Simulation summary

At the r²SCAN level, gold at an interstitial site in cubic La₂O₃ (remark: the guest may have taken a host atom's site) shows a nearest-neighbour Au–O distance, charge state -1 of 2.53 Å.

At the r²SCAN level, gold on the titanium site in tetragonal TiPbO₃ [P4mm] shows a nearest-neighbour Au–O distance, charge state -1 of 1.99 Å, an off-centre displacement of the Au atom at charge -1 of 0.24 Å, a nearest-neighbour Au–O distance, charge state -3 of 1.99 Å and an off-centre displacement of the Au atom at charge -3 of 1.03 Å.

At the DD-RSH-CAM level, interstitial Au in rhombohedral BaTiO3 [R3m] (remark: this charge state isn't settled) shows a nearest-neighbour Au–O distance, charge state +4 of 1.97 Å, a nearest-neighbour Au–O distance, charge state +3 of 1.96 Å and a nearest-neighbour Au–O distance, charge state +1 of 1.94 Å.

At the HSE level, Au on Nb's site in B-Nb2O5 [C2/c] shows a nearest-neighbour Au–O distance, charge state -4 of 1.96 Å and an off-centre displacement of the Au atom at charge -4 of 0.98 Å.